At the BEEF-vdW level, a neutral Si monovacancy in CuSiY (P-6m2) (36-atom cell, from the pure elements) (remark: doubtful: it includes the strain energy of another functional's geometry) shows a formation energy E_f of 2.11 eV. According to r²SCAN, the (010) surface plane of CuInSe3Sr (P2_1/m) (6.1 Å film) has a calculated min. direct gap of 1.192 eV. According to SCAN+rVV10, C2N4Si (Pn-3m) has an optical transition energy (median) of 6.859 eV. At the v2-sregTM level, the (11-20) surface of SrPt2Ge (P63/mmc) (10.8 Å film) (remark: doubtful) shows a DOS within ~0.2 eV of E_F of 0.408 states/eV per atom. At the GGA-PBEsol level, the (010) surface plane of ordered PbS0.4Se0.2Te0.4 (Imm2) (9.3 Å film) shows an ionisation energy of 4.47 eV. Experimentally, AgAlTe2 (I-42d) has a = 6.3 Å (chalcopyrite, 300 K). At the r²SCAN level, silver aluminum telluride (I-42d) shows a lattice constant a of 6.375 Å and a cell parameter along the c axis of 12.10 Å. At the HSE level, FrPbCO3F (P-6m2) shows a calculated min. direct gap of 5.012 eV and a directional harmonic mean hole mass ⟨1/m_h*⟩⁻¹ of 0.809 m_e. At the r2SCAN+SOC level, a neutral Ga monovacancy in Al2GaLa5 (I4/mcm) (32-atom cell) shows a DOS within ~0.4 eV of E_F of 0.950 states/eV per atom.